Calculated properties

compound & symmetry & theory & remark & hole mass (harmonic mean over directions) [m_e] \\
\hline
Ga2InLuN4 & I-4 & r²SCAN+D3(BJ)-ATM & - & 1.541 \\
Al2Ag2Se3S & C2 & r2SCAN & doubtful & 0.588 \\
GaAl5N5P & R3 & LDA & - & 0.792 \\
BaB2SiS6 & P1 & PBEsol & doubtful & 1.784 \\